compound  space group  case  functional  remark  result
PbO2  Pnma  electrons  r²SCAN + SOC  The undoped crystal's own electrons and holes change the coefficient by 10 μV/K or more up to 10¹⁹ per cm³ at 300 K, up to 10¹⁹ at 600 K and up to 10²⁰ at 900 K, and the second set's often at heavier doping and lower temperature too. Those values hang on the overlap, and on giving electrons and holes the same relaxation time. r2SCAN can close a real gap. HSE06 gives these bands a gap of 0.50 eV  thermoelectric power (TEP) at 600 K with doping of 1e+18 per cubic centimetre -52 μV K⁻¹; thermoelectric power (TEP) at 600 K with doping of 1e+19 per cubic centimetre -54 μV K⁻¹; thermoelectric power (TEP) at 600 K with doping of 1e+20 per cubic centimetre -47 μV K⁻¹
Cu2ZnSnTe2Se2  C2, no. 5  p-type carriers  r²SCAN + SOC  The undoped crystal's own electrons and holes change the coefficient by 10 μV/K or more up to 10¹⁹ per cm³ at 300 K, up to 10²⁰ at 600 K and up to 10²⁰ at 900 K, and the second set's often at heavier doping and lower temperature too. Those values, of which some even have their sign reversed, hang on the gap, and on giving electrons and holes the same relaxation time. r2SCAN usually makes a gap too narrow. HSE06 gives these bands a gap of 0.50 eV  maximum S²σ/τ at 300 K 8.6 ×10¹⁰ W/(m K² s); maximum S²σ/τ at 600 K 30 ×10¹⁰ W/(m K² s); maximum S²σ/τ at 900 K 54 ×10¹⁰ W/(m K² s)
YCrSeO6  P-31c  at 300 K  r²SCAN+U  -  wavenumber below which modes carry 50% of the heat in a polycrystal with 100 nm grains 109 cm-1; wavenumber below which modes carry 90% of the heat in a polycrystal with 100 nm grains 328 cm-1
CuNb2O6  P-1, no. 2  at 600 K  r2SCAN  -  median mean free path (MFP) of heat-conducting phonons 8.1 nm; thermal-conductivity-weighted median phonon group velocity 3.0 km/s; median lifetime of heat-carrying phonons 2.9 ps